Simulation summary

[HSE06 on r2SCAN geometries] non-crystalline InGaZnO₄, O atom (bonded to 1 In, 1 Ga and 2 Zn; to 1 In, 2 Ga and 1 Zn without the defect; 2.18 Å from the defect) at an O vacancy holding one H (charge +1; as H on metal; the missing O was bonded to 1 In, 1 Ga and 2 Zn; nearest metals Ga at 1.9 Å, Zn at 2.3 Å, Zn at 2.4 Å, In at 2.5 Å and Zn at 3.2 Å) (remark: such values missed their lab check; a learned potential made the glass): quadrupole coupling C_Q of ¹⁷O = 3.46 MHz